First-principles data

## KRbHfCl$_{6}$ in F$\bar{4}$3m
GGA-PBE results
remark: doubtful: the cell and its end members may not have kept one structure
energy of mixing from Rb2HfCl6 and K2HfCl6 in the Fm-3m structure: 0.749 meV/atom